| Compound | Space group | System | Method | Remark | Result |
|---|---|---|---|---|---|
| K3Ta2PO9 | P-3m1 | - | MACE-MPA-0 (machine-learned potential) | - | C44 129.1 GPa; Voigt-Reuss-Hill Poisson ratio ν_VRH 0.221; aggregate compressional wave velocity VP 7.539 km/s; transverse acoustic velocity vT in polycrystalline form 4.513 km/s; θD from elastic constants 658.2 K |
| Cd₃SnTe₄ | I4̄2m | - | r²SCAN | doubtful: the cell is unstable against strain in DFT | C11 42.70 GPa; C12 33.09 GPa; C13 32.67 GPa; C33 42.73 GPa; C44 -10.03 GPa |
| AgHg2GaS4 | I-42m | -1% biaxial strain in the (001) plane | PET-OMat-S (machine-learned potential) | - | lowest zone-center optical phonon frequency (negative if imaginary) 28.87 cm⁻¹ |
| LiSrN | P42/mmc | - | PET-MAD-S 1.6 (machine-learned potential) | - | mean atomic volume 18.0 A^3/atom |
| BaSr2CdTe4 | Cmmm | - | LC-ωPBE | - | calculated minimum direct band gap 6.238 eV |
| BeAl2SiN4 | I-42m | - | OFR2 | doubtful | direction-averaged hole mass mh (harmonic mean) 0.706 m0 |
| Ga₃Al₃P₂As₄ | P3m1 | - | PET-MAD-S 1.6 (machine-learned potential) | - | bulk modulus B 71 GPa |
| ordered Mg₀.₅Zn₀.₅Lu | Fm3̄m | - | HISS | - | mean atomic volume 23.6 A^3/atom |
| InGaSSe₂ | Cc | - | r²SCAN | doubtful | direction-averaged hole mass mh (harmonic mean) 1.215 m0 |
| Sc2PtO2 | I4/mmm | - | TASK | - | calculated E_gap 0.00 eV |
| Ti3NbAl4 | Pm | - | rSCAN | - | density of states N(E) averaged over approximately EF ± 0.4 eV 0.603 states/eV per atom |
| Ta₂O₅ | Pmmn | under biaxial strain of +4.5% in the (001) plane | GGA-PBEsol | - | highest Gamma-point phonon wavenumber of the calculated cell 816.4 cm⁻¹; strain energy 86.56 meV atom⁻¹; mean biaxial stress (tension positive) 20.30 GPa |
| Mn₂RuAl₃ | P4/mmm | - | PBEsol+SOC | - | density of states N(E) averaged over approximately EF ± 0.4 eV 0.793 states/eV per atom; highest spin moment of any atom 2.420 μB; maximum on-site orbital magnetic moment (absolute value) 0.040 μB |
| La₂NiSn | R3m | - | PET-OMat-S (machine-learned potential) | - | mean atomic volume 26.6 A^3/atom |
| ZnSi | P2₁/m | - | DFT-LDA | - | calculated E_gap 0.00 eV |
| Re₂FeSn₃ | Cmmm | - | HSE | - | calculated E_gap 0.00 eV |
| CoNi₃Mn₄ | Im3̄m | - | HSE | - | mean atomic volume 12.7 A^3/atom |
| ordered HfSi₀.₇₅Ge₀.₂₅S | I4̄2m | - | rev-vdW-DF2 | doubtful: it includes the strain energy of another functional's geometry | formation energy from the elements -1.27 eV/atom |
| K₄ZnSb₂ | R3̄m | - | PET-MAD-S 1.6 (machine-learned potential) | - | lowest zone-center optical phonon frequency (negative if imaginary) 26.60 cm⁻¹ |
| Sr₂SiO₄ | Fddd | - | GGA-PBEsol | - | calculated minimum direct band gap 4.241 eV |
| MnCo₂In | Fm3̄m | - | HSE | doubtful | aggregate compressional wave velocity VP 4.560 km/s; transverse acoustic velocity vT in polycrystalline form 2.644 km/s; θD from elastic constants 350.6 K |
| Li3Au3H4F2 | Cm | - | r²SCAN | without LO-TO splitting | top zone-centre optical mode 2209 cm⁻¹ |
| Zr₆Ti₄CuAg | I4/mmm | - | MACE-MPA-0 (machine-learned potential) | - | formation energy from the elements 0.00 eV/atom |
| Cu₂Bi₂O₂SSe | P4mm | - | MACE-MPA-0+D3(BJ) (machine-learned potential) | - | bulk modulus B 92 GPa |